Computed values

| Formula | System | Theory | Remark | C_Q(¹⁷O) [MHz] | η$_{Q}$ |
|---|---|---|---|---|---|
| non-crystalline InGaZnO$_{4}$ | O atom (bonded to 2 Ga and 1 Zn; 3.74 Å from the defect) at an O vacancy holding one H (charge +1; as H on metal; the missing O was bonded to 2 Ga and 1 Zn; nearest metals Ga at 1.8 Å, Zn at 1.8 Å, Ga at 2.9 Å, Zn at 3.8 Å and Ga at 3.9 Å) | r²SCAN | such values missed their lab check; a learned potential made the glass | 4.48 | 0.81 |